Computed values

compound; symmetry; theory; screening wavenumber [Å⁻¹]
SrCa2Sn3Te6 (strontium calcium tin telluride); P-3m1; a fit to the RPA's screening (on r2SCAN's bands); 1.18
NaAlO2; Pna21; a fit to the RPA's screening (on r2SCAN's bands); 1.33
BaSrCaH2S2; I4mm; a fit to the RPA's screening (on r2SCAN's bands); 1.22
GaAl2N3; P61; a fit to the RPA's screening (on r2SCAN's bands); 1.39
Y6O6(CN2)2Te; P-3m1; a fit to the RPA's screening (on r2SCAN's bands); 1.35
ZnSc3Ga5TiO15; C2/m; a fit to the RPA's screening (on r2SCAN's bands); 1.40
NaSn2F5 (sodium tin fluoride); P42/nbc; a fit to the RPA's screening (on r2SCAN's bands); 1.23
α-Ga4GeO8; -; a fit to the RPA's screening (on r2SCAN's bands); 1.45
MgO (magnesium oxide); P63/mmc; a fit to the RPA's screening (on r2SCAN's bands); 1.46
NaBiS2; Fd-3m; a fit to the RPA's screening (on r2SCAN's bands); 1.19
Tl2In2SeS3; C2/c; a fit to the RPA's screening (on r2SCAN's bands); 1.18
Bi2MgO4 (bismuth magnesium oxide); P42/mbc; a fit to the RPA's screening (on r2SCAN's bands); 1.27